## K2GeAs2 in #72, As-on-Ge antisite (As_Ge), optimal growth conditions for forming the defect
r2SCAN+rVV10 with HSE06 band edges results
formation energy for EF in the middle of the band gap: 0.92 eV

## HgAg2SiTe2Se2 in #5, (100)-oriented surface, terminated by Ag over Te, from the bulk band edges
hybrid DFT (HSE06) results
electron affinity (EA): 4.2 eV

## In0.489Al0.511As in #216, random solid solution
r2SCAN+rVV10 results
mean In–As NN distance: 2.62 Å
mean Al–As NN distance: 2.47 Å

## johannsenite (MnCaSi2O6), (11-1)-oriented surface, terminated by CaO over Si
r2SCAN+U results
surface formation energy: 1.1 J m-2

## ZrSi2O6 in #15, (110)-oriented surface, terminated by O over ZrO, from the bulk band edges
DFT (r2SCAN) results
ionization potential (IP): 7.4 eV

## HfGe in #225, (111)-oriented surface, terminated by a half layer of Hf over Ge
DFT (r2SCAN) results
E_vac − EF: 2.9 eV

## In2AgAsS2 in #119, Ag vacancy (V_Ag), optimal growth conditions for forming the defect
r2SCAN+rVV10 with HSE06 band edges results
formation energy for EF in the middle of the band gap: 0.97 eV

## YSc3O6 in P21/m, F on O's site, site 2e at 0.12 0.25 0.96, in the growth that favours it most
r2SCAN with HSE06 band edges results
formation energy for EF in the middle of the band gap: -1.69 eV

## Ir0.254Cu0.746 in #225, random solid solution
DFT (r2SCAN) results
enthalpy of formation: 0.1 eV/atom

## SnTeS4 in #10
hybrid DFT (HSE06) results
theoretical 1L band gap: 1.43 eV

## Ru2NbMg in #123, (100)-oriented surface, terminated by a half layer of Ru over MgNb
DFT (r2SCAN) results
E_vac − EF: 3.8 eV

## 3C-silicon carbide in #216, O–N defect pair (O_C–N_C)
DFT (r2SCAN) results
pair binding energy (isolated defects minus complex) for (N_C-O_C)^{3+} from N_C^{+} + O_C^{2+}: -0.87 eV
pair binding energy (isolated defects minus complex) for (N_C-O_C)^{2+} from N_C^{+} + O_C^{+}: -0.50 eV
pair binding energy (isolated defects minus complex) for (N_C-O_C)^{+} from N_C^{+} + O_C^{0}: -0.20 eV

## ZnTmCsSe3 in #63, Cs-on-Tm antisite (Cs_Tm), optimal growth conditions for forming the defect
r2SCAN+rVV10 with HSE06 band edges results
remark: further charges may be stable
formation energy for EF in the middle of the band gap: 1.82 eV

## CeRb2Br8 in #12
r2SCAN+rVV10 results
Br–Br nearest-neighbor distance: 2.41 Å
shortest Ce–Br bond length: 2.78 Å
shortest Rb–Br bond length: 3.33 Å

## MnW2VB4 in #25, (010)-oriented surface, terminated by W2B2 over VMnB2
DFT (r2SCAN) results
E_vac − EF: 4.8 eV

## CaV2O6 (calcium metavanadate) in #12, Ni-on-vanadium substitution (Ni_V)
hybrid DFT (HSE06) results
(2-/-) CTL above the VBM: 3.57 eV
(2-/-) CTL below the CBM: 0.94 eV